Calculated properties

Interstitial H next to interstitial O in diamond cubic Si [Fd-3m] (charge +1) was studied in r2SCAN (remark: such values missed their lab check; one k-point can split like atoms by about 0.3 eV; the frozen core may make Si's shifts 10 to 20% too large), where its initial-state shift in Si 2p core-electron binding energy (ΔCEBE) from its perfect-crystal value, for a single atom 1.1 Å from the defect center equals 1.32 eV, its initial-state shift in Si 2p core-electron binding energy (ΔCEBE) from its perfect-crystal value, for a single atom 2.1 Å from the defect center equals 1.11 eV, its initial-state Si 2p core-level binding energy shift relative to the pristine crystal, averaged over 2 atoms at 2.9 Å from the defect center (lower value of 2 inequivalent site types at that distance) equals 0.26 eV, its Si 2p BE(defective) − BE(pristine), initial state only, single atom, higher-valued of 2 kinds of site at 2.9 Å from the defect centre equals 0.70 eV, its ΔEB(Si 2p) relative to the perfect crystal (initial state, mean of 2 atoms 3.3 Å from the defect centre) equals 0.46 eV and its initial-state shift in Si 2p core-electron binding energy (ΔCEBE) from its perfect-crystal value, for a single atom 3.7 Å from the defect center equals 0.30 eV.

Within ωB97M-V/SMD//B3LYP-D4 with 12 explicit outer waters, GeF2(OH)4²⁻ (aq) (octahedral, singlet) is found to have an intrinsic atomic orbital charge summed over the explicit outer waters of -0.59 e.

An O atom (bonded to 4 In; 3.74 Å from the defect) at interstitial H (charge -1; as a hydroxyl; nearest metals In at 2.4 Å, In at 2.5 Å, In at 2.5 Å, In at 2.6 Å and In at 3.1 Å) in amorphous In-Ga-Zn oxide (In:Ga:Zn = 10:1:1) was studied in r2SCAN (remark: such values missed their lab check; a learned potential made the glass; it may ionize in a larger cell; metals trap two of the electrons, and in HSE06 such forms are almost never as stable as charge +1; includes a lasting rearrangement of the glass), where its ¹⁷O quadrupolar coupling constant C_Q equals -2.62 MHz and its asymmetry ηQ of the quadrupole coupling tensor equals 0.15.

the reaction Cu(iPr-amd)* → Cu(CH3CH(CH2)NC(CH3)NCH(CH3)CH3)* + H* on Al-terminated θ-CuAl2(001) precovered with 6.6 CH3 per nm² (1.83 nm² cell, iPr-amd: N,N'-diisopropylacetamidinate) was studied in harmonic transition-state theory on optB88-vdW//rev-vdW-DF2 (remark: the same calculation in rev-vdW-DF2 missed its lab check on clean surfaces' barriers; the surface itself rearranges; the layer rearranges into a higher form than its reference, and a lower one may exist; may be too fast, as any rise to the separated fragments isn't counted), where its base-10 logarithm of the forward reaction rate constant in s⁻¹ at 200 °C equals -6.1, its base-10 logarithm of the forward reaction rate constant in s⁻¹ at 300 °C equals -2.8, its base-10 logarithm of the forward reaction rate constant in s⁻¹ at 400 °C equals -0.5 and its log10 of the reactive uptake coefficient at 300 °C, excluding site blocking by the layer equals 0.0.

Within r2SCAN, an O atom (bonded to 1 In, 1 Ga and 1 Zn; to 2 In, 1 Ga and 1 Zn without the defect; 2.68 Å from the defect) at an O vacancy (charge +2; the missing O was bonded to 2 In and 1 Ga; nearest metals In at 2.2 Å, Ga at 2.5 Å, Zn at 3.2 Å, Zn at 3.3 Å and In at 3.3 Å) in amorphous indium gallium zinc oxide with an atomic ratio of In:Ga:Zn = 5:1:6 (remark: not checked against measurements; a learned potential made the glass; includes a lasting rearrangement of the glass; without the cell's charged background, about 0.2 eV higher per unit of positive charge; with the core hole its sign may differ) is found to have an O 1s BE shift (initial state only) vs. mean O BE of the defect-free film of 0.59 eV and a ΔEB(O 1s, initial state) with respect to the same site in the defect-free cell of -0.42 eV.

sodium- and gallium-codoped wurtzite ZnO, with 8.33% and 8.33% of cation sites occupied, respectively (stress-free, one quasi-random Zn40Na4Ga4O48 cell, single domain) was studied in r2SCAN+rVV10 (remark: this method missed its lab check), where its d33 equals 15.1 pm/V, its d31 equals -6.9 pm/V, its d15 equals -14.0 pm/V and its d33,f (clamped film, along c) equals 7.24 pm/V.

Within ωB97M-V with measured sublimation enthalpies, the reaction Ru(cymene)(tmm)(g) + 28 H2O(g) → Ru(s) + 14 CO2(g) + 38 H2(g) (cymene: p-cymene, tmm: trimethylenemethane) (remark: this method missed its lab check) is found to have an enthalpy of reaction at 298 K of 11.80 eV.

Within HISS, a substitutional Ir impurity at the Si site in alpha-quartz silica [P3_221] (net spin 2 μB at charge +1 and 3 μB at charge 0, in a metastable form at charge +1) (remark: such values missed their lab check) is found to have a Franck–Condon shift dFC in charge state +1, from the geometry of charge state 0 of 1.28 eV, an electron–phonon coupling strength (Huang–Rhys factor) in charge state +1, from the geometry of charge state 0 of 50, a 1D effective phonon energy ħΩ, charge +1, +1/0 CCD of 20 meV, a Franck–Condon shift dFC in charge state 0, from the geometry of charge state +1 of 1.36 eV, an electron–phonon coupling strength (Huang–Rhys factor) in charge state 0, from the geometry of charge state +1 of 45 and a 1D effective phonon energy ħΩ, charge 0, +1/0 CCD of 24 meV.

aluminum substituting for indium together with added hydrogen near the amorphous Al2O3/amorphous In3GaZn2O8 interface (2.3 Å into the amorphous In3GaZn2O8 from interface 1) was studied in r2SCAN (remark: one site in one model; not checked against measurements), where its H binding energy at fixed charge state q = +1 (free-atom reference, positive = bound) equals 4.95 eV, its H binding energy at fixed charge state q = 0 (free-atom reference, positive = bound) equals 0.26 eV, its binding energy of H relative to a free H atom (positive if bound), Fermi level at the VBM of amorphous In3GaZn2O8 equals 4.95 eV, its H binding energy with EF at midgap of a-In3GaZn2O8 (free-atom reference, positive = bound) equals 4.50 eV and its binding energy of H relative to a free H atom (positive if bound), Fermi level at the CBM of amorphous In3GaZn2O8 equals 3.91 eV.

Within r2SCAN+rVV10, bis(tert-butylimido)bis(dimethylamido)molybdenum adsorbed on a full inhibitor layer of 3-hexyne (bound by hexyne → C6H9* + ½ H2; 2.8 per nm²), less one molecule per cell, on clean TiN(100) (1.78 nm² cell) is found to have a shortest adsorbate–surface H–Ti distance (H of the adsorbate, Ti of the surface) of 2.68 Å, an elevation of the precursor's Mo above the highest non-hydrogen atom of the undisturbed layer of 1.3 Å and a net charge of the adsorbed molecule by Bader charge analysis of -0.01 e.

Within r2SCAN+rVV10, P42/nmc tetragonal Hf0.5Zr0.5O2, Lu on 6.25% of cation sites, compensating O vacancies on 1.56% of O sites (clamped to the polar phase's (111) plane at -2% biaxial strain, in its own lowest orientation, one quasi-random Hf15Zr15Lu2O63 cell) (remark: this method missed its lab check; the tetragonal cell is distorted, and is tetragonal only on average) is found to have an average clamped static dielectric constant of 32.7, a static κ normal to the film at fixed strain, fourfold axis about 55° off the film normal of 36.6, a lowest principal low-frequency permittivity at constant strain, electronic plus ionic of 19.5, an intermediate principal component of the static permittivity tensor (clamped) of 34.8 and a largest principal static relative permittivity ε^S of 43.8.

an O vacancy with added 2 H near the interface of amorphous SiO2 on amorphous InGaZnO4 (model 2) (0.5 Å into the amorphous SiO2 from interface 2) was studied in TASK (remark: one site in one model; shallow levels aren't counted; the passivant doesn't stay bonded at the defect; includes a wider rearrangement of the stack), where its stable charge state at the VBM of amorphous InGaZnO4 equals 4 e and its stable charge state at the CBM of amorphous InGaZnO4 equals 2 e.

Within r2SCAN-D4/SMD//B3LYP-D4, H2PO4⁻ attack on a TaO(OH)2-OTaO(OH)2 cluster representing Ta2O5 with Ta–O bond rupture in aqueous medium (3 further explicit waters, etchant at 1 mol/L, a path on which the metal first binds the new group) (remark: this method missed its lab check; rough, as its top isn't a saddle; the metal has fewer neighbors than in many solids, so may react far more easily than its film; the metal may hold too few waters; ωB97M-V's barriers on metals are below measured ones; forms with a further bridge, which can be much lower, were left out) is found to have a largest free energy barrier at 25 °C measured from the reactants or any preceding minimum of 50.3 kJ mol⁻¹ and a common logarithm of the transition-state theory (TST) rate per bond per second in 1 molar etchant at 25 °C of 4.0.

InNbS2 [P-6m2] (r2SCAN structure) was studied in r2SCAN, where its average carrier speed at the Fermi level equals 5.22 ×10⁵ m/s.

Within PBE0-D3(BJ)//ωB97X-D3(BJ), gaseous Ni(SiH2Cl)Cl (remark: a species has a lower, rearranged form) is found to have a ΔEST (triplet minus singlet) of 15.5 kJ mol⁻¹.

the reaction cyclo[CCCH2CH2CHCHCH2CH]* + O* → cyclo[CCCH2CHCHCHCH2CH]* + OH* on Rh(211) was studied in harmonic transition-state theory on RPBE//rev-vdW-DF2, where its common logarithm of the rate constant of the forward reaction in s⁻¹ per site, at 200 °C and unit coverages equals -4.2, its common logarithm of the rate constant of the forward reaction in s⁻¹ per site, at 300 °C and unit coverages equals -1.2, its common logarithm of the rate constant of the forward reaction in s⁻¹ per site, at 400 °C and unit coverages equals 1.0 and its common logarithm of the rate constant of the back reaction in s⁻¹ per site, at 300 °C and unit coverages equals -2.7.